First-principles data

1. aminated monoclinic HfO2(001) surface with 3.8 NH2 and 3.8 OH groups per nm² (all in bridging sites), full inhibitor layer of butanethiol (bound by BuSH + NH2* → C4H9S* + NH3), 1.06 nm² cell, 3.8 molecules per nm²: HSE06-D3(BJ)//r2SCAN+rVV10 (remark: r2SCAN+rVV10 missed its lab check on layers' densities and losses; the slab has a lower form) mean energy of reaction per molecule -0.58 eV, adsorption reaction energy of the weakest-bound molecule in the layer (negative = exothermic) -0.70 eV
2. Sn-doped rutile TiO2 (6 Sn replacing Ti in 8 formula units), one quasi-random cell, stress-free: HSE06 on r2SCAN+rVV10 geometries (remark: not checked against measurements) E_form from 0.25 rutile-type TiO2 + 0.75 rutile-type SnO2 73.9 meV per formula unit